{"formula": "wurtzite HgS", "sg": "P63mc", "xc": "rev-vdW-DF2", "compression modulus [GPa]": 54, "experiment": "HgS (cinnabar, P3121): bulk modulus = 19.4 GPa (diamond-anvil powder XRD)"}
{"formula": "Co5Pd3", "sg": "R3m", "xc": "PET-OMat-S (machine-learned potential)", "compression modulus [GPa]": 177}
{"formula": "KNbN2", "sg": "Fd-3m", "xc": "PET-MAD-S 1.6+D3(BJ) (machine-learned potential)", "compression modulus [GPa]": 98}
{"formula": "LaScCu2O4", "sg": "P-3m1", "xc": "DFT (PBEsol)", "compression modulus [GPa]": 120}
{"formula": "ZrTiPd2Si2", "sg": "R3m", "xc": "hybrid DFT (HSE06)", "compression modulus [GPa]": 157}
{"formula": "SrMg3SiN4", "sg": "Cm", "xc": "DFT (PBEsol)", "compression modulus [GPa]": 116}
{"formula": "PtHgF6", "sg": "R-3", "xc": "DFT (PBEsol)", "compression modulus [GPa]": 32}
{"formula": "SrCu3InS4", "sg": "Ama2", "xc": "PET-OMat-S (machine-learned potential)", "compression modulus [GPa]": 58}
{"formula": "Ga2AlB2Sb5", "sg": "R3m", "xc": "PET-MAD-S 1.6 (machine-learned potential)", "compression modulus [GPa]": 63}
{"formula": "Pt5AlGe", "sg": "P4/mmm", "xc": "DFT (r2SCAN)", "compression modulus [GPa]": 222}
{"formula": "V5CuFe4", "sg": "P4/mmm", "xc": "DFT (r2SCAN)", "remark": "doubtful: it relaxed to a cell whose proportions differ from the given one's by over 8%", "compression modulus [GPa]": 115}
{"formula": "Mg4Sb2N", "sg": "I4/mmm", "case": "keeping the Mg4Bi2N lattice", "xc": "PET-OMat-S (machine-learned potential)", "compression modulus [GPa]": 49}